First-principles data

formula & symmetry & system & functional & remark & result \\
\hline
trigonal PbAl$_{2}$C$_{2}$ & P$\bar{3}$m1 & - & revPBE & - & density of states within about 0.2 eV of the Fermi level 0.234 states/eV per atom \\
alpha-Sn & Fd-3m & +0.5% biaxial strain in the (001) plane & PBEsol+D3(BJ) & - & density of states within about 0.2 eV of the Fermi level 0.068 states/eV per atom \\
rhombohedral NiRu & R$\bar{3}$m & lattice parameters set to NiCu values & r2SCAN & - & density of states within about 0.2 eV of the Fermi level 1.006 states/eV per atom; mean Fermi velocity 4.520 10⁵ m/s; largest spin moment on one atom 0.000 μB; Drude plasma energy (mean over directions) 8.553 eV; Drude plasma energy (in the basal plane) 9.064 eV; Drude plasma energy (along c) 7.427 eV \\
9R Li & R$\bar{3}$m & - & revPBE & - & density of states within about 0.2 eV of the Fermi level 0.497 states/eV per atom; mean Fermi velocity 7.807 10⁵ m/s \\
tetragonal NbW$_{3}$ & P4/mmm & - & r2SCAN & - & density of states within about 0.2 eV of the Fermi level 0.355 states/eV per atom; mean Fermi velocity 8.070 10⁵ m/s; shear modulus (Hill average) 126.0 GPa; Young's modulus (Hill average) 328.9 GPa; elastic constant C11 443.6 GPa; elastic constant C12 223.2 GPa \\
D022 NbAl$_{3}$ & - & - & r2SCAN & - & density of states within about 0.2 eV of the Fermi level 0.150 states/eV per atom; mean Fermi velocity 2.958 10⁵ m/s \\
cubic LiPt$_{7}$ & Fm$\bar{3}$m & - & PBEsol & - & density of states within about 0.2 eV of the Fermi level 1.061 states/eV per atom \\
CsCl-type RhAl & - & under 3 GPa pressure & PBEsol & - & density of states within about 0.2 eV of the Fermi level 0.256 states/eV per atom; mean Fermi velocity 5.820 10⁵ m/s; Drude plasma energy (mean over directions) 4.942 eV; resistivity times mean free path, ρλ (mean over directions) 17.00 10⁻¹⁶ Ω m² \\
MoP & P-6m2 & at 6 GPa & PBE & - & density of states within about 0.2 eV of the Fermi level 0.388 states/eV per atom; mean Fermi velocity 6.224 10⁵ m/s \\
rhombohedral Sb & R$\bar{3}$m & - & PBEsol & doubtful & density of states within about 0.2 eV of the Fermi level 0.082 states/eV per atom; Drude plasma energy (mean over directions) 2.496 eV \\
tetragonal CsO2 & I4/mmm & - & PBE & - & density of states within about 0.2 eV of the Fermi level 2.168 states/eV per atom; mean Fermi velocity 0.911 10⁵ m/s \\
Heusler HfPd$_{2}$Al & - & - & LDA & - & density of states within about 0.2 eV of the Fermi level 0.577 states/eV per atom; mean Fermi velocity 4.695 10⁵ m/s \\